First-principles data

When hcp Ag (space group P63/mmc) is calculated with LDA, the density of states within about 0.4 eV of the Fermi level is 0.280 states/eV per atom.